DFT results

Formula & Space group & Theory & Enthalpy of formation [eV/atom] \\
\hline
Zr-Ti-Zn compound Zr$_{2}$TiZn & P4/mmm, #123 & MS1 & -0.13 \\